First-principles data

Within r²SCAN, PdAuSi (F-43m) is found to have a Pd 4d orbital occupancy per atom of 9.3, a mean energy of the filled palladium 4d states measured from the Fermi level of -3.62 eV, an Au 5d orbital occupancy per atom of 9.6, a mean energy of the filled gold 5d states measured from the Fermi level of -5.62 eV, a Si 3p orbital occupancy per atom of 3.0 and a mean energy of the filled silicon 3p states measured from the Fermi level of -4.58 eV.

Ti4GeSi (P4/mcc) was studied in r²SCAN, where its Si 3p orbital occupancy per atom equals 3.1 and its mean energy of the filled silicon 3p states measured from the Fermi level equals -3.36 eV.

Within r²SCAN, intermetallic Mn2Ni3Pt2 (C2/m) is found to have a plasma frequency ωp of 2.45 eV, an rms band velocity at the Fermi level of 2.05 ×10⁵ m/s, a resistivity–mean free path product (ρλ) of 19.1 ×10⁻¹⁶ Ω m², an ωp,min of 2.35 eV, a maximum plasma frequency of 2.56 eV and a resistivity–mean free path product along the best axis of 17.0 ×10⁻¹⁶ Ω m².

SrSnB2S6 (R-3) was studied in r²SCAN, where its stiffness coefficient c11 equals 102 GPa, its stiffness coefficient c12 equals 37.8 GPa, its stiffness coefficient c13 equals 36.5 GPa, its stiffness coefficient c33 equals 56.7 GPa, its stiffness coefficient c44 equals 18.2 GPa and its stiffness coefficient c14 equals 4.8 GPa.

Within r2SCAN+rVV10 shifted to the HSE06 gap, ZnInF5·7H2O (P-1) is found to have a RI at 589 nm (vibration direction 28° from b) of 1.44, a n at 589 nm along the indicatrix axis 40° from the crystallographic c axis of 1.44 and an index of refraction at 589 nm along a principal axis tilted 23° from a of 1.46.

CsFe2GeI8 (P1) was studied in r2SCAN+U+rVV10, where its Cs 5p orbital occupancy per atom equals 6.0, its normalized first moment of the occupied Cs 5p projected density of states about the VBM equals -7.75 eV, its Fe 3d orbital occupancy per atom equals 6.2, its normalized first moment of the occupied Fe 3d projected density of states about the VBM equals -4.85 eV, its Ge 4s orbital occupancy per atom equals 1.9 and its normalized first moment of the occupied Ge 4s projected density of states about the VBM equals -6.49 eV.

intermetallic Cu3AuAl2 (C2/m) was studied in r²SCAN, where its formation energy from the elements equals -0.18 eV per atom.

Within r2SCAN+U, barium cobalt niobium oxide (Ba4Co3NbO12) (P1) is found to have an electron density-of-states effective mass of 19 m_e, a conduction band effective density of states Nc at 300 K of 2.1e+21 cm^-3, a CB1–CB2 separation within the CBM spin channel of 0.15 eV, a mh of 5.1 m_e, a DOS effective mass m*_DOS (holes) of 7.8 m_e and a hole effective density of states (Nv) at 300 K of 5.5e+20 cm^-3.